crystal	symmetry	case	functional	result	measured
AuGaTe2	P1	-	rev-vdW-DF2	density of states within about 0.2 eV of the Fermi level 0.136 states/eV per atom	-
Hf<sub>3</sub>Se	Cmcm	-	optPBE-vdW	density of states within about 0.2 eV of the Fermi level 0.670 states/eV per atom	-
VTaNb	P3m1	on the lattice of TiTaNb	PBEsol	density of states within about 0.2 eV of the Fermi level 1.647 states/eV per atom; mean Fermi velocity 2.904 10⁵ m/s; Drude plasma energy (mean over directions) 5.851 eV; Drude plasma energy (in the basal plane) 5.678 eV; Drude plasma energy (along c) 6.181 eV; resistivity times mean free path, ρλ (mean over directions) 5.907 10⁻¹⁶ Ω m²	-
TaRuIrAl	Pmmm	-	HSE06	density of states within about 0.2 eV of the Fermi level 0.344 states/eV per atom; mean Fermi velocity 6.086 10⁵ m/s	-
CaLa2Mg	P4mm	-	HSE06	density of states within about 0.2 eV of the Fermi level 1.024 states/eV per atom; mean Fermi velocity 2.848 10⁵ m/s	-
TaIrGe	P-6m2	on the lattice of HfIrGe	vdW-DF-cx	density of states within about 0.2 eV of the Fermi level 0.272 states/eV per atom; mean Fermi velocity 4.179 10⁵ m/s	-
Nb<sub>5</sub>Mo<sub>3</sub>	P4/mmm	-2% biaxial strain in the (100) plane	OFR2	density of states within about 0.2 eV of the Fermi level 0.766 states/eV per atom	-
Pt<sub>2</sub>AgAu	P2/m	+2% biaxial strain in the (001) plane	WC	density of states within about 0.2 eV of the Fermi level 0.582 states/eV per atom; mean Fermi velocity 5.336 10⁵ m/s	-
Ti<sub>2</sub>S	P6<sub>3</sub>/mmc	-	LDA	density of states within about 0.2 eV of the Fermi level 0.674 states/eV per atom	-
La<sub>2</sub>PdZnAs<sub>2</sub>O<sub>2</sub>	P-4m2	-	HSEsol+SOC	density of states within about 0.2 eV of the Fermi level 0.323 states/eV per atom	-
LaIn<sub>2</sub>NC<sub>2</sub>	P-3m1	-	PBEsol	density of states within about 0.2 eV of the Fermi level 0.803 states/eV per atom	-
TiMnSb	P4/nmm	-	HISS+SOC	density of states within about 0.2 eV of the Fermi level 0.269 states/eV per atom	-
WAu<sub>2</sub>Ag	P4/mmm	-	HSE06	density of states within about 0.2 eV of the Fermi level 0.389 states/eV per atom; mean Fermi velocity 5.694 10⁵ m/s; shear modulus (Hill average) 48.81 GPa; Young's modulus (Hill average) 133.2 GPa; elastic constant C11 263.9 GPa; elastic constant C12 97.72 GPa	-
MgZrCuAg	F-43m	-	optB86b-vdW	density of states within about 0.2 eV of the Fermi level 0.494 states/eV per atom; mean Fermi velocity 4.548 10⁵ m/s	-
DyIrSi<sub>3</sub>	I4mm	-	PBEsol	density of states within about 0.2 eV of the Fermi level 1.612 states/eV per atom; spin polarisation near the Fermi level -84.79 %; largest spin moment on one atom 4.660 μB	ordered moment = 8.7 μB (for Dy, average moment, incommensurate modulated structure, 161Dy Mossbauer)
Ir<sub>2</sub>ZnAl	P4/mmm	-	HSE03	density of states within about 0.2 eV of the Fermi level 0.192 states/eV per atom; mean Fermi velocity 10.90 10⁵ m/s; shear modulus (Hill average) 125.4 GPa; Young's modulus (Hill average) 319.7 GPa; elastic constant C11 394.3 GPa; elastic constant C12 161.4 GPa	-